First-principles data

r²SCAN+rVV10 gives trigonal intermetallic NaLi2Bi (P-3m1, trigonal) a formation energy from the elements of -0.58 eV per atom.
DFT (r2SCAN) gives TiIrGe (Ima2) an average energy of a set of vacancies of 0.15 eV.